First-principles data

Formula & Symmetry & Method & Result & experimental value \\
\hline
CuSn3 & C2/m & WC & density of states within about 0.2 eV of the Fermi level 0.424 states/eV per atom & - \\
wurtzite aluminum antimonide & No. 186 & PET-MAD-S 1.6+D3(BJ) (machine-learned potential) & energy of formation -0.2 eV/atom & AlSb (cubic, F-43m): formation enthalpy = -50.2 kJ/mol (298 K) \\